Calculated properties

[r²SCAN] Au2GeBi in No. 160: volume = 22.6 Å³ per atom
[r²SCAN] cerium niobium germanide (CeNbGe3) in No. 194: resistivity times mean free path along worst axis = 38.7 ×10⁻¹⁶ Ω m²
[r²SCAN+U] FeMgP2O7 in No. 2: elastic constant (C45) = -12.7 GPa, elastic constant (C46) = 4.8 GPa, elastic constant (C56) = -4.2 GPa
[r²SCAN+rVV10] cobalt niobium telluride (CoNb3Te8) in No. 187: formation energy = -0.41 eV per atom
[r²SCAN] CaGeSeO6 in No. 149: energy above hull = 84 meV/atom, cohesive energy = 4.57 eV/atom, density = 4.58 g/cm³
[HSE] AgHIBr in No. 160: calculated least direct gap = 3.02 eV, calculated band gap with spin-orbit coupling = 2.75 eV, calculated least direct gap with spin-orbit coupling = 2.75 eV
[r²SCAN+U shifted to the HSE06 gap] MnLi3O2F2 in No. 65: refractive index at long wavelengths = 1.72, electronic permittivity = 2.97, refractive index at 589 nm = 1.75, birefringence at long wavelengths = 0.291, birefringence at 589 nm = 0.323, Abbe number = 36
[r²SCAN] PdCuZn2 intermetallic in No. 225: reflectance (450 nm) = 44 %, reflectance (550 nm) = 83 %, reflectance (633 nm) = 95 %, reflectance (650 nm) = 95 %
[r²SCAN+rVV10] Sr2SbO2Te2 in No. 12: states at the Fermi level per eV per atom of its element (Sr 4d) = 0.068, states at the Fermi level per eV per atom of its element (Sb 5s) = 0.32, states at the Fermi level per eV per atom of its element (Sb 5p) = 0.037, states at the Fermi level per eV per atom of its element (O 2p) = 0.14, states at the Fermi level per eV per atom of its element (Te 5s) = 0.009, states at the Fermi level per eV per atom of its element (Te 5p) = 0.23
[r²SCAN] CaHfAu2 intermetallic in No. 123: elastic constant (C11) = 126 GPa, elastic constant (C12) = 90.5 GPa, elastic constant (C13) = 61.7 GPa, elastic constant (C33) = 147 GPa, elastic constant (C44) = 34.3 GPa, elastic constant (C66) = 49.4 GPa
[r²SCAN] TaAlGe in F222: unscreened plasma energy of free electrons = 4.53 eV, least unscreened plasma energy over polarisations = 4.44 eV, lowest plasmon = 18.99 eV, sunlight absorbed by an opaque piece = 49 %, daylight through a 10 nm film = 24 %, width of hyperbolic range = 0.00 eV
[HSE] sodium actinium neptunium oxide (Na2AcNpO6) in No. 14: calculated least direct gap = 3.12 eV, calculated band gap with spin-orbit coupling = 2.57 eV, calculated least direct gap with spin-orbit coupling = 2.62 eV